| Compound | System | Theory | Remark | Result |
|---|---|---|---|---|
| the gas-phase reaction W(NtBu)2Cl2 → W(NtBu)2Cl + Cl | - | CCSD(T)//PBE0-D3(BJ) | - | bond dissociation enthalpy at 298 K 436.0 kJ/mol |
| the gas-phase reaction ReCp(CO)2(thf) → ReCp(CO)2 + THF | thf: tetrahydrofuran | ωB97M-V//PBE0-D3(BJ) | not checked against measurements | bond dissociation enthalpy at 298 K 127.8 kJ/mol; Gibbs energy of reaction at 298 K and 1 bar 77 kJ/mol; Gibbs energy of reaction at 500 K and 1 bar 40 kJ/mol; Gibbs energy of reaction at 700 K and 1 bar 3 kJ/mol |
| gas-phase reaction GeMe3(NMe2) → GeMe3 + NMe2 | - | r2SCAN-D4//PBE0-D3(BJ) | not checked against measurements | bond dissociation enthalpy at 298 K 287.2 kJ/mol |
| gas-phase reaction AlMeCl2(SMe2) → AlMeCl2 + Me2S | - | r2SCAN-D4//PBE0-D3(BJ) | this method missed its lab check | bond dissociation enthalpy at 298 K 106.5 kJ/mol |